Simulation summary

r2SCAN+rVV10 run on pristine TiN(100), reaction Mo(PhEt)2 → C16H19Mo* + H* (by C-H scission, on the surface's metal atoms; Mo(PhEt)2 = bis(ethylbenzene)molybdenum) at a full inhibitor layer of acetylacetone (enol) (bound by Hacac → C5H7O2* + ½ H2; 3.4 per nm²), less one molecule per cell,, supercell area of 1.78 nm² (remark: its electronic state is in doubt) finished: q_B(reacting Ti, TS) from Bader charge analysis = 1.92 e, q_B(reacting C, TS) from Bader charge analysis = -0.01 e, q_B(reacting H, TS) from Bader charge analysis = -0.42 e